Simulation summary

With r2SCAN with semicore states, we obtain for an O atom (bonded to 1 In, 1 Ga and 2 Zn at 1.84 to 2.24 Å) in amorphous In-Ga-Zn-O (In:Ga:Zn = 1:1:4) (defect-free quenched configuration #1) (remark: such values missed their lab check; a learned potential made the glass) a ¹⁷O quadrupolar coupling constant C_Q of -1.85 MHz.